DFT results

wurtzite MgS (P63mc) by r2SCAN+rVV10 -> static dielectric constant 6.3; vs experimental value: MgS (rock salt, Fm-3m): static permittivity 11